First-principles data

hexagonal Hf (space group No. 194), in shear on (0001) along [1-100], other stresses relaxed
functional: r²SCAN
lowest phonon frequency (over a small supercell's wavevectors without the translations, negative if imaginary, at 14% shear strain): 1.35 THz

GaSb (space group F-43m), in shear on (111) along [11-2], other stresses relaxed
functional: r²SCAN
lowest phonon frequency (over a small supercell's wavevectors without the translations, negative if imaginary, at 24.5% shear strain): 1.32 THz

hexagonal MoSi$_{2}$ (space group No. 180), C40 structure, in tension along [0001], other stresses relaxed
functional: r²SCAN
remark: treated as a metal, though r2SCAN gives it a small gap; past the first instability in r2SCAN
lowest phonon frequency (over a small supercell's wavevectors without the translations, negative if imaginary, at 15% tensile strain): -0.77 THz
lowest phonon frequency (over a small supercell's wavevectors without the translations, negative if imaginary, at 22.5% tensile strain): -4.96 THz

monoclinic Ni$_{3}$Sn$_{4}$ (space group No. 12), Ni3Sn4-type structure, axes b < c < a, β = 105°, in shear on (010) along [001], other stresses relaxed
functional: r²SCAN
lowest phonon frequency (over a small supercell's wavevectors without the translations, negative if imaginary, at 21% shear strain): 1.27 THz

cubic InAs (space group No. 216), in compression along [100], other stresses relaxed
functional: r²SCAN
lowest phonon frequency (over a small supercell's wavevectors without the translations, negative if imaginary, at 20% compressive strain): 0.82 THz

hexagonal Ru (space group No. 194), in shear on (10-11) along [-12-10], other stresses relaxed
functional: r²SCAN
lowest phonon frequency (over a small supercell's wavevectors without the translations, negative if imaginary, at 10.5% shear strain): 1.32 THz

cubic BAs (space group No. 216), in tension along [221], other stresses relaxed
functional: r²SCAN
lowest phonon frequency (over a small supercell's wavevectors without the translations, negative if imaginary, at 15% tensile strain): 4.17 THz

cubic Al$_{3}$Sc (space group No. 221), L12 structure, in shear on (001) along [110], other stresses relaxed
functional: r²SCAN
remark: past the first instability in r2SCAN
lowest phonon frequency (over a small supercell's wavevectors without the translations, negative if imaginary, at 24.5% shear strain): -1.77 THz

Co (space group P63/mmc), in shear on (11-20) along [0001], other stresses relaxed
functional: GGA-PBEsol
remark: past the first instability in PBEsol
lowest phonon frequency (over a small supercell's wavevectors without the translations, negative if imaginary, at 12.2% shear strain): 1.34 THz
lowest phonon frequency (over a small supercell's wavevectors without the translations, negative if imaginary, at 14% shear strain): -0.49 THz

hexagonal TaSi$_{2}$ (space group No. 180), C40 structure, in shear on (0001) along [01-10], other stresses relaxed
functional: r²SCAN
lowest phonon frequency (of the zone-centre optical modes, negative if imaginary, at 17.5% shear strain): 2.40 THz

CuPd (space group Pm-3m), in shear on (110) along [1-11], other stresses relaxed
functional: r²SCAN
lowest phonon frequency (over a small supercell's wavevectors without the translations, negative if imaginary, at 3.5% shear strain): 0.68 THz

hexagonal V$_{2}$AlC (space group No. 194), MAX-phase structure, in shear on (0001) along [1-100], other stresses relaxed
functional: r²SCAN
lowest phonon frequency (over a small supercell's wavevectors without the translations, negative if imaginary, at 12.2% shear strain): -0.18 THz

hexagonal SiC (space group No. 186), wurtzite structure, in tension along [0001], other stresses relaxed
functional: r²SCAN
lowest phonon frequency (over a small supercell's wavevectors without the translations, negative if imaginary, at 12.5% tensile strain): 5.58 THz

orthorhombic TiSi$_{2}$ (space group No. 63), C49 structure, axes a < c < b, in shear on (001) along [100], other stresses relaxed
functional: r²SCAN
remark: past the first instability in r2SCAN
lowest phonon frequency (over a small supercell's wavevectors without the translations, negative if imaginary, at 17.5% shear strain): -0.99 THz

hexagonal MoP (space group No. 187), WC-type structure, in tension along [0001], other stresses relaxed
functional: r²SCAN
remark: past the first instability in r2SCAN
lowest phonon frequency (over a small supercell's wavevectors without the translations, negative if imaginary, at 17.5% tensile strain): -2.63 THz
lowest phonon frequency (over a small supercell's wavevectors without the translations, negative if imaginary, at 20% tensile strain): -3.54 THz
lowest phonon frequency (over a small supercell's wavevectors without the translations, negative if imaginary, at 32.5% tensile strain): -6.91 THz